DFT results

Compound & Space group & System & Theory & Remark & Lowest principal value of the elastic dipole difference, saddle point minus orientation-averaged ground state (positive = expansive) [eV] & Intermediate principal component of the activation elastic dipole, saddle point minus orientation-averaged ground state (positive if it expands the crystal) [eV] & Highest principal value of the activation elastic dipole tensor (saddle point minus orientation-averaged ground state, positive for expansion) [eV] \\
\hline
theta-Al$_{2}$O$_{3}$ & - & interstitial carbon diffusion, path: the lowest for long-range travel along one line, charge -2 & HSE06 & not checked against measurements & -12.7 & -2.4 & 3.3 \\
α-quartz GeO2 & P3121 & Pd migration by the interstitial mechanism, path: the lowest for long-range travel along one line, charge 0 & HSE06 & a rival form or path lies close; not checked against measurements & -4.4 & 2.2 & 2.5 \\
CaF2 & Fm-3m & V migration by the interstitial mechanism, path: the lowest for long-range travel, charge +2 & PBEsol & depends on the cell's size; the supercell may bias an open shell's anisotropy; not checked against measurements & 0.3 & 5.3 & 15.1 \\